Simulation summary

PBEsol+SOC predicts that zinc-blende SnGe (remark: doubtful) has a density of states within about 0.2 eV of the Fermi level of 0.067 states/eV per atom.
DFT-PBEsol predicts that zinc-blende MnN (space group F-43m) (+2% biaxial strain in the (110) plane, other dimensions held) has a lowest optical phonon at the zone centre (negative if imaginary) of 469.3 cm⁻¹.
r2SCAN+rVV10 predicts that hexagonal SnAgAu₂ (space group P6̄m2, No. 187) (+0.8% biaxial strain parallel to (0001)) has a density of states within about 0.2 eV of the Fermi level of 0.500 states/eV per atom and a mean Fermi velocity of 7.720 10⁵ m/s.
LAK gives Ba2ZrSnO6 (space group P4/mmm) (+3.6% biaxial strain in the (110) plane, other dimensions held) (remark: doubtful) a hole mass (harmonic mean over directions) of 1.374 m_e.